AgCuV₂O₄ (P-6m2, hexagonal); SCAN+rVV10; near-Fermi-level density of states (DOS, window half-width ≈ 0.2 eV) 0.403 states/eV per atom; spin polarization ratio near the Fermi energy 80.04 %; maximum site-projected spin moment 1.466 μB
ScRh₂PtB (P4/mmm, tetragonal); rev-vdW-DF2; near-Fermi-level density of states (DOS, window half-width ≈ 0.2 eV) 0.062 states/eV per atom; GH 87.94 GPa; polycrystalline Young's modulus (Hill) 231.2 GPa; C11 366.7 GPa; C12 131.3 GPa; C13 115.6 GPa
YRuZn (P-6m2, hexagonal); BEEF-vdW; near-Fermi-level density of states (DOS, window half-width ≈ 0.2 eV) 0.417 states/eV per atom; mean Fermi velocity ⟨vF⟩ 5.325 10⁵ m/s
Nb2W5 (R-3m), +0.5% biaxial strain in the (0001) plane; LDA; near-Fermi-level density of states (DOS, window half-width ≈ 0.2 eV) 0.402 states/eV per atom
Ru3P2 (P-3m1); optB86b-vdW; near-Fermi-level density of states (DOS, window half-width ≈ 0.2 eV) 0.545 states/eV per atom
BaCu₃O₄ (Cmmm, orthorhombic), +3% uniaxial deformation along [001]; BEEF-vdW; near-Fermi-level density of states (DOS, window half-width ≈ 0.2 eV) 0.282 states/eV per atom; spin polarization ratio near the Fermi energy 10.47 %; maximum site-projected spin moment 0.320 μB; strain energy per atom 2.171 meV per atom; uniaxial normal stress (compression negative) 1.670 GPa
Lu₅N₄ (R-3m, rhombohedral), lattice fixed to that of Sc₅N₄; rVV10; near-Fermi-level density of states (DOS, window half-width ≈ 0.2 eV) 0.281 states/eV per atom
BaCaMg (I4mm, tetragonal), biaxially strained by -1% in the (110) plane; MS1; near-Fermi-level density of states (DOS, window half-width ≈ 0.2 eV) 1.068 states/eV per atom; mean Fermi velocity ⟨vF⟩ 3.355 10⁵ m/s; strain energy per atom 1.208 meV per atom; ⟨σ∥⟩ (tension positive) -0.392 GPa
Zr₂AlC (P6₃/mmc, hexagonal), lattice fixed to that of Ta₂AlC; r²SCAN; near-Fermi-level density of states (DOS, window half-width ≈ 0.2 eV) 0.541 states/eV per atom
ZrPdAg (I4mm); HSE06; near-Fermi-level density of states (DOS, window half-width ≈ 0.2 eV) 0.334 states/eV per atom; mean Fermi velocity ⟨vF⟩ 5.982 10⁵ m/s
Tl₃BiSe₄ (I4/mmm, tetragonal); r2SCAN+SOC; near-Fermi-level density of states (DOS, window half-width ≈ 0.2 eV) 0.393 states/eV per atom
Ag2CuMg (Pmm2); PBEsol; near-Fermi-level density of states (DOS, window half-width ≈ 0.2 eV) 0.282 states/eV per atom; mean Fermi velocity ⟨vF⟩ 10.40 10⁵ m/s; GH 25.04 GPa; polycrystalline Young's modulus (Hill) 69.14 GPa; direction-averaged ωp 7.912 eV; direction-averaged resistivity scaling figure of merit (ρ0λ) 9.199 10⁻¹⁶ Ω m²
nickel trifluoride (Pm-3m, cubic); PBEsol+U; near-Fermi-level density of states (DOS, window half-width ≈ 0.2 eV) 0.291 states/eV per atom; mean Fermi velocity ⟨vF⟩ 3.188 10⁵ m/s; spin polarization ratio near the Fermi energy 73.26 %; maximum site-projected spin moment 1.259 μB
Rh₃Ru (Pm-3m, cubic); optB86b-vdW; near-Fermi-level density of states (DOS, window half-width ≈ 0.2 eV) 1.227 states/eV per atom; mean Fermi velocity ⟨vF⟩ 5.084 10⁵ m/s
SrNiAuCd (R3m, rhombohedral), biaxially strained by +4.5% in the (11-20) plane; HSE06; near-Fermi-level density of states (DOS, window half-width ≈ 0.2 eV) 0.379 states/eV per atom; mean Fermi velocity ⟨vF⟩ 6.870 10⁵ m/s; ⟨σ∥⟩ (tension positive) 2.500 GPa
FeNiO₃ (R-3, rhombohedral); PBEsol; near-Fermi-level density of states (DOS, window half-width ≈ 0.2 eV) 0.595 states/eV per atom; maximum site-projected spin moment 1.130 μB
WP2 (Cmc21), -2% biaxial strain in the (001) plane; HSE06; near-Fermi-level density of states (DOS, window half-width ≈ 0.2 eV) 0.122 states/eV per atom; strain energy per atom 16.93 meV per atom; ⟨σ∥⟩ (tension positive) -9.504 GPa
Ca₂La₂Ir (P4/mmm, tetragonal); HSE06; near-Fermi-level density of states (DOS, window half-width ≈ 0.2 eV) 0.672 states/eV per atom
infinite-layer LaNiO₂, biaxially strained by -1.6% in the (001) plane; LDA+U; near-Fermi-level density of states (DOS, window half-width ≈ 0.2 eV) 0.123 states/eV per atom; spin polarization ratio near the Fermi energy 37.40 %; maximum site-projected spin moment 0.845 μB
NbAuAl2 (P4/mmm), -2% biaxial strain in the (100) plane; optB88-vdW; near-Fermi-level density of states (DOS, window half-width ≈ 0.2 eV) 0.378 states/eV per atom; mean Fermi velocity ⟨vF⟩ 4.546 10⁵ m/s; strain energy per atom 9.079 meV per atom; ⟨σ∥⟩ (tension positive) -4.383 GPa
HfPd₅ (Cmmm, orthorhombic); PBEsol; near-Fermi-level density of states (DOS, window half-width ≈ 0.2 eV) 0.445 states/eV per atom
ordered Ti₀.₂Hf₀.₈ (R-3m, rhombohedral); PBEsol; near-Fermi-level density of states (DOS, window half-width ≈ 0.2 eV) 1.888 states/eV per atom; spin polarization ratio near the Fermi energy 5.32 %; direction-averaged ωp 4.467 eV; in-plane Drude plasma frequency 4.454 eV; Drude ħω_p (c-axis component) 4.492 eV; direction-averaged resistivity scaling figure of merit (ρ0λ) 7.424 10⁻¹⁶ Ω m²
Ta2NbTiN4 (Pmm2); r²SCAN; near-Fermi-level density of states (DOS, window half-width ≈ 0.2 eV) 0.453 states/eV per atom
HfReS₂Te₂ (P3m1, trigonal); HSE06; near-Fermi-level density of states (DOS, window half-width ≈ 0.2 eV) 0.330 states/eV per atom
Mn2Ge (P63/mmc), +4.5% shear strain between [0001] and [11-20]; PBEsol+SOC; near-Fermi-level density of states (DOS, window half-width ≈ 0.2 eV) 0.923 states/eV per atom; maximum site-projected spin moment 2.684 μB; largest absolute orbital contribution to an atom's magnetic moment 0.021 μB
3R-niobium diselenide, under uniaxial strain of -1.5% in the [11-20] direction, other dimensions fixed; LDA; near-Fermi-level density of states (DOS, window half-width ≈ 0.2 eV) 0.855 states/eV per atom; mean Fermi velocity ⟨vF⟩ 2.687 10⁵ m/s; strain energy per atom 2.602 meV per atom; uniaxial normal stress (compression negative) -2.466 GPa
TiWAl (Cmcm); HSE06; near-Fermi-level density of states (DOS, window half-width ≈ 0.2 eV) 0.451 states/eV per atom
TaVSi₂Sb₂ (P4mm, tetragonal); PBEsol; near-Fermi-level density of states (DOS, window half-width ≈ 0.2 eV) 0.247 states/eV per atom; GH 110.8 GPa; polycrystalline Young's modulus (Hill) 265.3 GPa; C11 266.7 GPa; C12 95.05 GPa; C13 80.73 GPa
W₅Ru₃ (Pm, monoclinic), lattice fixed to that of W₅Mo₃; HSEsol; near-Fermi-level density of states (DOS, window half-width ≈ 0.2 eV) 0.591 states/eV per atom
NbMo3 (Immm), at 8 GPa; MS-B86bl; near-Fermi-level density of states (DOS, window half-width ≈ 0.2 eV) 0.484 states/eV per atom; mean Fermi velocity ⟨vF⟩ 7.716 10⁵ m/s
Er₂BiTe (R-3m, rhombohedral), at p = 1.5 GPa; MS-PBEl; near-Fermi-level density of states (DOS, window half-width ≈ 0.2 eV) 3.050 states/eV per atom; mean Fermi velocity ⟨vF⟩ 0.586 10⁵ m/s; spin polarization ratio near the Fermi energy -94.91 %; maximum site-projected spin moment 2.561 μB
Zr2PdAu (P4/mmm); PBEsol+SOC; near-Fermi-level density of states (DOS, window half-width ≈ 0.2 eV) 0.964 states/eV per atom; mean Fermi velocity ⟨vF⟩ 5.096 10⁵ m/s